Formula & Case & Theory & Remark & Result \\
\hline
substitutional Cl at the O site in an amorphous HfO$_2$ stack between TiN(001) electrodes & site in the amorphous HfO$_2$ film with 3 Hf bonds, 8.5 Å from the electrode's outermost plane at interface 1, 8.6×10¹³ cm⁻² & LAK & one site in one model; includes a wider rearrangement of the stack; not checked against measurements & defect formation energy at the electrode Fermi level, referenced to Cl$_2$ and O$_2$ molecules 5.25 eV \\
interstitial H in an amorphous HfO$_2$/amorphous SiO$_2$ stack between TiN(001) electrodes with 1.7 extra O per nm² & 4.0 Å from the electrode's outer plane at interface 1 (with the amorphous HfO2), in the amorphous HfO2, 8.6×10¹³ per cm² & HSE06 & one site in one model; includes a wider rearrangement of the stack; only one void was searched; not checked against measurements & formation energy at the Fermi energy of the electrode, using the H$_2$ molecule as the chemical potential reference 0.00 eV \\